Calculated properties

## B2 ScRu (Pm-3m), Zr substituting for Sc, 25% Zr
rSCAN results
mean density of states in a window of roughly ±0.4 eV centred on E_F: 0.611 states/eV per atom

## GeSSe (P3m1, trigonal), sheet, 1L
PBE+D3(BJ) results
remark: doubtful
ionization potential: 5.95 eV

## AuCuAl2(100) slab (P21/m, monoclinic), t_film = 6.2 Å
PET-MAD-S 1.6 (machine-learned potential) results
surface energy per unit area: 1.21 J m-2

## MgZnO2(11-20) slab (P3m1, trigonal), t_film = 6.5 Å
DFT-PBEsol results
average nearest-neighbor distance ⟨d_NN⟩: 1.908 Å
slab thickness d between the centres of the outermost atoms: 5.001 Å
smallest interatomic separation: 1.868 Å

## ZrTiSnSe6, neutral selenium vacancy (next to 2 Ti and 1 Zr) in a sheet, 27-atom supercell
DFT-PBEsol results
E_vac − E_F: 5.17 eV

## BaRh2 (Fd-3m), neutral Rh vacancy, 24-atom cell, Ba-rich
DFT-PBEsol results
remark: doubtful
formation enthalpy: 0.50 eV

## Sb2SSeTe (R3m, rhombohedral)
HSE06@PBE results
calculated minimum direct energy gap: 0.663 eV

## SnGe2(11-20) slab (P-3m1, trigonal), H-terminated 6.4 Å slab
DFT (LDA) results
remark: doubtful: it includes the strain energy of another functional's geometry
γ (relative to bulk and molecular H2): 0.206 J m-2

## CrPtTe2(11-20) slab (P-3m1, trigonal), t_film = 8.3 Å
DFT-PBEsol results
surface energy per unit area: 0.55 J m-2

## manganese tungstate (MnWO4) (P2/c, monoclinic), (001) slab, t_film = 7.5 Å
DFT-PBEsol results
surface energy per unit area: 1.21 J m-2

## Hf4ZrSe10 (C2/m, monoclinic)
PBE+D3(BJ) results
remark: doubtful: the gap is so narrow that the bands may be inverted
harmonic average of the effective mass of holes over crystal directions: 0.374 m₀

## CoPtNi6Si8 (Pm, monoclinic)
DFT-PBEsol results
E_f: -0.62 eV per atom

## TlBS3(010) slab (P21/c, monoclinic), t_film = 17.6 Å
r2SCAN+rVV10 results
ionization potential: 4.94 eV

## W2SeTe3, sheet
DFT-PBEsol results
lattice parameter a: 3.391 Å
unit-cell parameter b: 6.095 Å
average nearest-neighbor distance ⟨d_NN⟩: 2.674 Å
thickness t measured between outermost atomic centres: 4.166 Å
mean nearest-neighbour (NN) distance of tungsten for a coordination number of 8: 2.733 Å

## CdBiS2Br(010) slab (C2/m, monoclinic), t_film = 8.0 Å
DFT-r2SCAN results
average nearest-neighbor distance ⟨d_NN⟩: 2.610 Å
slab thickness d between the centres of the outermost atoms: 6.628 Å
smallest interatomic separation: 2.549 Å

## HfTa2C3, (001) film, about 10 Å thick ({110} on the underlying cubic axes)
DFT-r2SCAN results
E_vac − E_F: 4.30 eV